{"compound": "LaAuZnAs2 (11-20) surface", "space_group": "#156", "system": "8.6-Å-thick slab", "method": "MACE-MPA-0 (machine-learned potential)", "surface energy γ [J m⁻²]": 0.69}
{"compound": "Y2PtAg (110) surface", "space_group": "#123", "system": "7.4-Å-thick slab", "method": "PBEsol", "surface energy γ [J m⁻²]": 1.12}
{"compound": "Zr2Ru3PdSi3", "space_group": "Amm2", "system": "(010) surface, 5.4 Å film", "method": "r2SCAN+D3(BJ)", "surface energy γ [J m⁻²]": 2.79}
{"compound": "La2YCu3O6 (110) surface", "space_group": "#12", "system": "7.2-Å-thick slab", "method": "SevenNet-0 (machine-learned potential)", "surface energy γ [J m⁻²]": 0.60}